Simulation summary

When an O atom (bonded to 3 Ga and 1 Zn; 2.77 Å from the defect) at an O vacancy (charge 0; the missing O was bonded to 1 In, 2 Ga and 1 Zn; nearest metals In at 1.6 Å, Zn at 2.0 Å, Ga at 2.3 Å, Ga at 2.5 Å and Ga at 2.8 Å) in am-InGaZnO4 is calculated with LAK on r2SCAN geometries (remark: such values missed their lab check; a learned potential made the glass), the C_Q(¹⁷O) is -3.06 MHz.

We ran HSE06 on r2SCAN geometries on an O atom (bonded to 2 In and 1 Ga; 3.18 Å from the defect) at an O vacancy (charge +2; the missing O was bonded to 1 In, 1 Ga and 1 Zn; nearest metals Ga at 2.1 Å, Zn at 2.1 Å, In at 2.3 Å, In at 3.7 Å and In at 3.8 Å) in a-In–Ga–Zn–O with cation ratio In:Ga:Zn = 2:1:1 (remark: such values missed their lab check; a learned potential made the glass) and found that its C_Q(¹⁷O) is 5.87 MHz.